First-principles data

At the HSE06 on r²SCAN geometries level, an O atom (neighbours Ga at 1.85 Å (which has 4 O), Zn at 2.05 Å (5 O), Zn at 2.12 Å (5 O), In at 2.19 Å (5 O); 3.77 Å from the defect) at interstitial H (charge -1; as H on metal; nearest metals Zn at 1.6 Å, In at 1.9 Å, Zn at 2.6 Å, Ga at 3.0 Å and In at 3.3 Å) in non-crystalline InGaZnO4 (remark: such values missed their lab check; a learned potential made the glass; usually not the lowest form at this charge) shows a quadrupole coupling C_Q of ¹⁷O of -1.60 MHz and a field-gradient asymmetry η of 0.83.